DFT results

Q: What does r²SCAN give for CmC2 (No. 63)?
A: The largest atomic moment is 6.43 μB, the magnetisation is 0.00 T, the size of the spin polarisation at Fermi level is 0.00 % and the lead of parallel spins over the best other order is -32 meV per magnetic atom.

Task: estimate the r²SCAN result for KTaSi2O7 (P4/mbm).
Answer: density 4.22 g/cm³, energy above competing phases 0 meV/atom and cohesive energy 6.46 eV/atom

Q: What does r2SCAN+rVV10 give for LiHgI3 (I-4)?
A: The volume is 36.2 Å³ per atom.

Task: estimate the r²SCAN result for the (10-10) surface plane of intermetallic K3Pd8Hg (No. 156).
Answer: surface energy 0.62 J/m²

Task: estimate the r²SCAN result for Sr7Si21N32 (Pm).
Answer: shear modulus 100 GPa and Young's modulus 251 GPa

Q: What does r²SCAN give for the (101) surface plane of scandium hafnium palladium silicide (ScHf5Pd16Si7) (No. 123)?
A: The surface energy is 1.82 J/m².

Q: What does r2SCANh give for SrZn15TeS15 (Pmn21)?
A: The formation energy is -1.05 eV per atom.

Task: estimate the r²SCAN result for intermetallic MnRhPdGa (No. 11).
Answer: volume 14.1 Å³ per atom

Q: What does r²SCAN give for ScMo3B8 (Fmmm)?
A: The theoretical band gap is 0.00 eV.

Q: What does r²SCAN give for strontium calcium chromium oxide (Sr8Ca7CrO16) (No. 2)?
A: The shear modulus is 62 GPa and the Young's modulus is 153 GPa.

Task: estimate the r2SCAN+rVV10 result for lanthanum tin telluride (La6SnTe7) (No. 2).
Answer: shear modulus 18 GPa and Young's modulus 47 GPa

Q: What does the study of a defect (r2SCAN, against HSE06's band edges) give for the hydrogen interstitial (H(i)) in aluminum antimonide (AlSb) (No. 216)?
A: The defect's formation energy in mid-gap, under the growth that favours it is 1.74 eV.